{"compound": "Zn₃Se₂Te", "space_group": "P3m1, No. 156", "method": "PBEsol", "lowest zone-center optical phonon frequency (negative if imaginary) [cm⁻¹]": 28.15}
{"compound": "Pt₃Ag₂ intermetallic", "space_group": "P3̄m1, No. 164", "method": "PBEsol", "N(E) within ~0.2 eV of EF [states/eV per atom]": 0.839}